Simulation summary

Se₃TaTe [Ama2] was studied in MACE-MPA-0 (machine-learned potential), where its V/N equals 24.9 Å³/atom. Au4Ag3CdIn [Cm] was studied in r2SCAN, where its V/N equals 18.1 Å³/atom. Within rev-vdW-DF2, Sb2AsTeSe [C2/m] is found to have a V/N of 28.1 Å³/atom. InPd₂Sr [Pmmn] was studied in PET-OMat-S (machine-learned potential), where its V/N equals 24.6 Å³/atom. Within r2SCAN, CLu₄O₃ [Pm3̄m] is found to have a V/N of 13.2 Å³/atom. Within PBEsol, In₄PoRb₄Te₃ [Cm] is found to have a V/N of 39.0 Å³/atom. InO₄W [P2₁/c] was studied in r2SCAN, where its V/N equals 12.1 Å³/atom. Within PBEsol, Gd3Ag3Si2Ge [P-62m] is found to have a V/N of 19.9 Å³/atom.